Computed values

formula	symmetry	method	V 3d orbital occupancy per atom	vanadium 3d band centre (filled states only, Fermi level at zero) [eV]	Co 3d orbital occupancy per atom	cobalt 3d band centre (filled states only, Fermi level at zero) [eV]	Pt 5d orbital occupancy per atom	platinum 5d band centre (filled states only, Fermi level at zero) [eV]
VCoPt2 intermetallic	P4/mmm, no. 123	r²SCAN	3.8	-2.38	7.7	-2.59	8.9	-4.32